{"formula": "SnIn₂", "sg": "No. 12", "case": "(010)-oriented surface, t_film = 8.4 Å", "xc": "PBEsol", "remark": "doubtful: the k-mesh, or the interpolation on it, may be too coarse", "density of electronic states g(E) within roughly 0.2 eV on either side of the Fermi level [states/eV per atom]": 0.612}
{"formula": "Tl₃Gd", "sg": "No. 221", "case": "(111)-oriented surface, t_film = 5.5 Å", "xc": "PBE", "remark": "doubtful", "density of electronic states g(E) within roughly 0.2 eV on either side of the Fermi level [states/eV per atom]": 1.164, "spin polarization ratio near the Fermi energy [%]": -32.11}
{"formula": "CsCl-type AlCo", "case": "(110)-oriented surface, t_film = 14.1 Å", "xc": "PBE", "density of electronic states g(E) within roughly 0.2 eV on either side of the Fermi level [states/eV per atom]": 0.514}
{"formula": "Pt₂SSe₂Te", "sg": "No. 8", "case": "(010)-oriented surface, t_film = 7.6 Å", "xc": "r2SCAN", "density of electronic states g(E) within roughly 0.2 eV on either side of the Fermi level [states/eV per atom]": 0.531}
{"formula": "SrSi₂", "sg": "No. 164", "case": "(112̄0)-oriented surface, t_film = 5.9 Å", "xc": "PBE", "remark": "doubtful", "density of electronic states g(E) within roughly 0.2 eV on either side of the Fermi level [states/eV per atom]": 0.513}
{"formula": "InHg₂AgY₄", "sg": "No. 166", "case": "(112̄0)-oriented surface, t_film = 12.9 Å", "xc": "r2SCAN+rVV10", "density of electronic states g(E) within roughly 0.2 eV on either side of the Fermi level [states/eV per atom]": 0.814}
{"formula": "W₂Al", "sg": "No. 69", "case": "(001)-oriented surface, t_film = 19.6 Å", "xc": "PBEsol", "density of electronic states g(E) within roughly 0.2 eV on either side of the Fermi level [states/eV per atom]": 0.717}
{"formula": "B2 AlPd", "case": "(110)-oriented surface, t_film = 4.4 Å", "xc": "PBE", "density of electronic states g(E) within roughly 0.2 eV on either side of the Fermi level [states/eV per atom]": 0.496}
{"formula": "Fe", "sg": "Fm-3m", "case": "(111) surface, 7.9 Å film", "xc": "PBEsol", "remark": "doubtful", "density of electronic states g(E) within roughly 0.2 eV on either side of the Fermi level [states/eV per atom]": 2.334}
{"formula": "RuNi", "sg": "No. 166", "case": "(112̄0)-oriented surface, t_film = 6.6 Å", "xc": "WC", "density of electronic states g(E) within roughly 0.2 eV on either side of the Fermi level [states/eV per atom]": 1.736}
{"formula": "B2 ZnAu", "sg": "No. 221", "case": "(110)-oriented surface, t_film = 11.2 Å", "xc": "PBE", "density of electronic states g(E) within roughly 0.2 eV on either side of the Fermi level [states/eV per atom]": 0.262}
{"formula": "hexagonal MoP", "case": "(112̄0)-oriented surface, t_film = 6.4 Å", "xc": "PBE", "density of electronic states g(E) within roughly 0.2 eV on either side of the Fermi level [states/eV per atom]": 0.746}